crystal & space group & system & theory & remark & defect formation energy [eV] \\
\hline
SrMgAg5 & I-4m2 & neutral Ag vacancy (11-fold site), 28-atom cell, from the pure elements & PBEsol & - & 0.79 \\
TaMo$_{4}$CN$_{4}$ & No. 156 & neutral Mo vacancy defect ($\mathrm{Vac_{Mo}}$) (site 4 of 4), 40-atom supercell, referenced to the pure elements & WC & doubtful: it includes the strain energy of another functional's geometry & 3.68 \\
Al5As4Sb & Imm2 & neutral Li interstitial, 30-atom cell, from the pure elements & LDA & doubtful: it includes the strain energy of another functional's geometry & 0.08 \\
Hf2ZrTi2S10 & P-3m1 & neutral Ti vacancy, 45-atom cell, from the pure elements & rVV10 & - & 5.26 \\
Al$_{7}$P$_{2}$As$_{5}$ & No. 8 & neutral Al vacancy defect ($\mathrm{Vac_{Al}}$) (site 5 of 7), 42-atom supercell, referenced to the pure elements & LDA & doubtful: it includes the strain energy of another functional's geometry & 4.84 \\
In$_{3}$Ga$_{4}$AlAs$_{8}$ & No. 8 & neutral In self-interstitial ($\mathrm{In_{i}}$), 32-atom supercell, referenced to the pure elements & LDA & doubtful: it includes the strain energy of another functional's geometry & 2.17 \\
Li$_{2}$MgGeS$_{4}$ & No. 82 & neutral S on the Ge site ($\mathrm{S_{Ge}}$), 32-atom supercell, referenced to the pure elements & PBEsol & - & 3.52 \\
Ge$_{8}$S$_{3}$Se$_{5}$ & No. 1 & neutral Ge vacancy defect ($\mathrm{Vac_{Ge}}$) (site 1 of 6), 32-atom supercell, referenced to the pure elements & r2SCAN & doubtful: it includes the strain energy of another functional's geometry & 1.32 \\
VTaO$_{4}$ & No. 13 & neutral vanadium vacancy defect ($\mathrm{Va_{V}}$), 24-atom supercell, referenced to the pure elements & HSE06 & doubtful: it includes the strain energy of another functional's geometry & 7.02 \\
Ti3Nb2Al2C3 & R-3m & neutral Ti-on-Al antisite, 40-atom cell, from the pure elements & PET-OMat-S (machine-learned potential) & - & 0.92 \\
YSc$_{4}$In$_{3}$N$_{8}$ & No. 12 & neutral N vacancy defect ($\mathrm{Vac_{N}}$) (next to 2 In, 2 Sc and 2 Y), 32-atom supercell, referenced to the pure elements & PBEsol & - & 2.38 \\
Sr$_{4}$Bi$_{2}$O & No. 11 & neutral Sr vacancy defect ($\mathrm{Vac_{Sr}}$) (site 2 of 3), 28-atom supercell, referenced to the pure elements & PBEsol & - & 3.41 \\
CaAg2IrF8 & P2/m & neutral Ag vacancy, 36-atom cell, from the pure elements & HSE06 & doubtful: it includes the strain energy of another functional's geometry & 1.18 \\
Ti$_{3}$S$_{4}$Se$_{2}$ & No. 156 & neutral S vacancy defect ($\mathrm{Vac_{S}}$) (site 1 of 4), 36-atom supercell, referenced to the pure elements & optB88-vdW & doubtful: it includes the strain energy of another functional's geometry & 3.25 \\
GeSi$_{3}$C & No. 166 & neutral C on the Ge site ($\mathrm{C_{Ge}}$), 40-atom supercell, referenced to the pure elements & r2SCAN+SOC & - & 4.41 \\
Al$_{2}$SSe$_{2}$ & No. 44 & neutral S vacancy defect ($\mathrm{Vac_{S}}$), 45-atom supercell, referenced to the pure elements & PBEsol & - & 2.36 \\
ZrIrIn$_{5}$ & No. 123 & neutral In vacancy defect ($\mathrm{Vac_{In}}$) (11-fold site), 28-atom supercell, referenced to the pure elements & PET-OMAD-S (machine-learned potential) & - & 0.99 \\
Mg$_{3}$Zr & No. 123 & neutral Mg vacancy defect ($\mathrm{Vac_{Mg}}$) (next to 12 Mg), 48-site supercell, μ_Zr at the Zr-rich limit & PBEsol & - & 0.99 \\
WMo & R3 & neutral W-on-Mo antisite (14-fold site), 32-atom cell, Mo-rich & r2SCAN-L & doubtful: it includes the strain energy of another functional's geometry & -0.18 \\
InGa$_{6}$Sb$_{7}$ & No. 1 & neutral Ga vacancy defect ($\mathrm{Vac_{Ga}}$) (site 4 of 6), 28-atom supercell, referenced to the pure elements & HSE06 & doubtful: it includes the strain energy of another functional's geometry & 2.71 \\
Ni$_{6}$Zn$_{2}$Ge & No. 189 & neutral Ge on the Ni site ($\mathrm{Ge_{Ni}}$) (12-fold site), 27-atom supercell, referenced to the pure elements & HSE06 & doubtful: it includes the strain energy of another functional's geometry & -0.05 \\
Pd3Al & I4/mcm & neutral Al vacancy, 32-atom cell, Al-rich & r2SCAN & - & 3.69 \\
Pt$_{9}$Cu$_{3}$B$_{5}$ & No. 189 & neutral B on the Pt site ($\mathrm{B_{Pt}}$) (3-fold site), 34-atom supercell, referenced to the pure elements & PBEsol & - & 2.71 \\
LaPtPdAl$_{2}$ & No. 129 & neutral Pt vacancy defect ($\mathrm{Vac_{Pt}}$), 30-atom supercell, referenced to the pure elements & MACE-MPA-0 (machine-learned potential) & - & 3.36 \\
Ni$_{3}$Fe & No. 8 & neutral O at an interstitial site ($\mathrm{O_{i}}$), 32-site supercell, μ_Ni at the Ni-rich limit & r2SCAN+rVV10 & doubtful: it includes the strain energy of another functional's geometry & -0.16 \\
La$_{2}$AgAl$_{7}$ & No. 99 & neutral La vacancy defect ($\mathrm{Vac_{La}}$) (next to 16 Al), 40-atom supercell, referenced to the pure elements & vdW-DF-cx & doubtful: it includes the strain energy of another functional's geometry & 3.83 \\
TaNb$_{6}$MoC$_{4}$ & No. 156 & neutral C vacancy defect ($\mathrm{Vac_{C}}$) (site 2 of 4), 48-atom supercell, referenced to the pure elements & r2SCAN & - & 3.30 \\
In$_{3}$AlAs$_{2}$Sb$_{2}$ & No. 38 & neutral Sb on the Al site ($\mathrm{Sb_{Al}}$), 32-atom supercell, referenced to the pure elements & r2SCAN+D3(BJ)-ATM & - & 1.60 \\
Mn$_{3}$FeNi$_{12}$ & No. 65 & neutral Ni vacancy defect ($\mathrm{Vac_{Ni}}$) (site 3 of 5), 32-atom supercell, referenced to the pure elements & r2SCAN & - & 2.07 \\
ZnAs$_{2}$ & No. 98 & neutral As on the Zn site ($\mathrm{As_{Zn}}$), 24-site supercell, μ_Zn at the Zn-rich limit & r2SCAN & doubtful & 2.48 \\
Ta3TiC3Si & Cm & neutral C vacancy (next to 4 Ta and 1 Ti), 24-atom cell, from the pure elements & PET-OMAD-S (machine-learned potential) & - & 1.28 \\
Ti$_{3}$Ta$_{2}$NbRu$_{6}$ & No. 99 & neutral Nb on the Ti site ($\mathrm{Nb_{Ti}}$) (site 1 of 3), 24-atom supercell, referenced to the pure elements & PBEsol & - & 1.34 \\